Computed values

At the r2SCAN meta-GGA level, ordered Sn0.1Ge0.8Si0.1 in I-4 shows a magnetic moment of 0.00 μB/atom.

According to r2SCAN meta-GGA, LuPd2Al3 in P6/mmm has a magnetic moment of 0.00 μB/atom.

According to r²SCAN+D4, C2O2S3 in P21 has a magnetic moment of 0.00 μB/atom.

At the r2SCAN meta-GGA level, CsFeO2 in P212121 shows a magnetic moment of 0.00 μB/atom.

According to r²SCAN+rVV10, FeS5Th2 in C2/c has a magnetic moment of 0.00 μB/atom.

According to vdW-DF3-opt2, HoMg2Au4 in I4/mmm (remark: 4f moments left out) has a magnetic moment of 0.00 μB/atom.

At the r2SCAN meta-GGA level, Ga2NiZr in Cmcm shows a magnetic moment of 0.00 μB/atom.

At the r²SCAN+rVV10 level, BiLuNa2S4 in R-3m shows a magnetic moment of 0.00 μB/atom.

At the r2SCAN meta-GGA level, BCsF4 in Pnma shows a magnetic moment of 0.00 μB/atom.

At the DFT (PBE) level, Br6LuNa3 in P-31c shows a magnetic moment of 0.00 μB/atom.

According to r2SCAN meta-GGA, Al4Ba in I4/mmm has a magnetic moment of 0.00 μB/atom.

According to r2SCAN meta-GGA, BaIn2 in P63/mmc has a magnetic moment of 0.00 μB/atom.

According to r2SCAN meta-GGA, Ca3Ni4Si11 in Amm2 has a magnetic moment of 0.00 μB/atom.

According to r²SCAN+U, Mn2CrRuO6 in R3 has a magnetic moment of 1.00 μB/atom.

According to r2SCAN meta-GGA, NaBH4 in Ama2 has a magnetic moment of 0.00 μB/atom.

At the DFT (PBE) level, Fe2OBr4 in P1 shows a magnetic moment of 0.00 μB/atom.

According to r2SCAN meta-GGA, F3Pb in P42/mcm has a magnetic moment of 0.00 μB/atom.

At the r2SCAN meta-GGA level, HfIrRh in Pnma shows a magnetic moment of 0.00 μB/atom.

According to r²SCAN+U, FeNbV2O8 in Imm2 (remark: the magnetic order is undecided) has a magnetic moment of 0.00 μB/atom.

At the HSE06 hybrid DFT level, Lu2O5Se2Ti2 in I4/mmm shows a magnetic moment of 0.00 μB/atom.

At the r2SCAN meta-GGA level, Ir6Mn6Os in I4/mmm shows a magnetic moment of 0.00 μB/atom.

At the r2SCAN meta-GGA level, BiPd5 in Cmme shows a magnetic moment of 0.00 μB/atom.

At the r2SCAN meta-GGA level, SrCuSeF in P4/nmm shows a magnetic moment of 0.00 μB/atom.

According to r2SCAN meta-GGA, Ni2P4Ra in Immm has a magnetic moment of 0.00 μB/atom.

At the r2SCAN meta-GGA level, Cs6S4Sr in P63mc shows a magnetic moment of 0.00 μB/atom.

At the r²SCAN+U level, F5KMn in P4/m shows a magnetic moment of 0.00 μB/atom.

According to r2SCAN meta-GGA, CrO3Rb3 in P63/mcm has a magnetic moment of 0.00 μB/atom.

According to r2SCAN meta-GGA, Mn3O6Y in Pmc21 has a magnetic moment of 0.20 μB/atom.

According to r²SCAN+U, Tl2Ti2O5 in C2/c has a magnetic moment of 0.00 μB/atom.

At the r2SCAN meta-GGA level, CsF3Pd in P63/mmc shows a magnetic moment of 0.13 μB/atom.

According to r²SCAN+rVV10, CuLaOSe in P4/nmm has a magnetic moment of 0.00 μB/atom.

According to r²SCAN+rVV10, orthorhombic BaF2 has a magnetic moment of 0.00 μB/atom.